[PBE+U] FeVTb2O6 (P21/c, monoclinic): E_form = -3.09 eV per atom
[LDA] Hg2SSe (P3m1), +1.2% biaxial strain in the (0001) plane: frequency of the lowest Γ-point optical mode (negative values denote imaginary frequencies) = 19.76 cm^-1
[GGA-PBE] Ni3Ag3Sn2 (Pm): theoretical density = 9.491 g/cm^3, mean nearest-neighbour distance = 2.640 angstrom, a = 5.563 angstrom, lattice parameter b = 4.349 angstrom, cell parameter along the c axis = 5.593 angstrom, lattice parameter β (conventional cell) = 107.6 degrees
[r2SCAN+rVV10] lithium zinc phosphide (LiZnP) (F-43m, cubic): hole effective mass mh* harmonically averaged over directions = 0.245 m0
[GGA-PBEsol] GeSb2S4, sheet (remark: doubtful): valence band maximum below the vacuum level = 5.02 eV
[GGA-PBE] Al3BiO6 (Cm, monoclinic): volume = 12.0 A^3/atom
[r²SCAN] Ge5SnN8 (Pm), -0.5% biaxial strain in the (100) plane: volume = 12.9 A^3/atom
[AM05] zinc selenogallate (ZnGa2Se4) (Ama2, orthorhombic), -1% (001) biaxial strain: theoretical electronic band gap = 0.97 eV [lab value: unstrained ZnGa2Se4 (phase not stated): band gap = 2.2 eV (298 K, approximate value)]
[PET-OMAD-S (machine-learned potential)] TlSe-type TlInS2 (I4/mcm): E_form = -0.52 eV per atom
[r²SCAN] Mg2STe (P4/mmm), at 2 GPa: volume = 21.5 A^3/atom
[GGA-PBE] In2Sc3N5 (I4/mmm, tetragonal) (remark: doubtful: the gap is so narrow that the bands may be inverted): electron band mass = 0.25 m0
[revTPSS] Pd2GeBi (Cm, monoclinic), P = 7.5 GPa: theoretical electronic band gap = 0.00 eV
[LDA] TiHfN2 (P4/mmm, tetragonal): E_form = -2.15 eV per atom
[GGA-PBEsol] MgMn4S6 (R-3): volume = 15.4 A^3/atom
[GGA-PBEsol] GeSi2 (P-3m1, trigonal), -3.6% biaxial strain in (0001), no Poisson relaxation: theoretical electronic band gap = 0.00 eV
[PET-OMAD-S (machine-learned potential)] SnPbGeSi (Pmm2), -3% biaxial strain in the (001) plane: volume = 28.3 A^3/atom
[GGA-PBEsol] AlGaInAs3 (Cm, monoclinic), at the lattice parameters of InGaAlP3: theoretical electronic band gap = 1.07 eV
[LDA] Fe4SeTe3 (P4mm, tetragonal), [100] axis strained uniaxially by -4.5%: density of electronic states g(E) within roughly 0.2 eV on either side of the Fermi level = 0.642 states/eV per atom, electron spin polarization in an energy window around EF = 23.09 %, maximum local spin moment = 2.317 μ_B
[GGA-PBE] AlSc2In3N6 (P31m, trigonal): electron band mass = 0.20 m0
[rev-vdW-DF2] GeBi4Te7 (P-3m1, trigonal): theoretical direct band gap = 0.395 eV [lab value: band gap = 0.21 eV (electrical resistivity)]
[LDA] PdSr (Cmcm, orthorhombic) (remark: doubtful): Fermi velocity averaged over the Fermi surface = 3.189 10⁵ m/s
[SCAN] MgSnO2 (P4/nmm, tetragonal) (remark: doubtful: it includes the strain energy of another functional's geometry): E_form = -1.98 eV per atom
[r²SCAN] VZnAsO6 (Cm, monoclinic) (remark: doubtful): hole effective mass mh* harmonically averaged over directions = 4.644 m0
[LDA+U] GeTiO4 (P-3m1, trigonal), ordering with P-3m1 symmetry, 62% of pairs unlike: ΔE vs. P-6m2 order = 14.48 meV/atom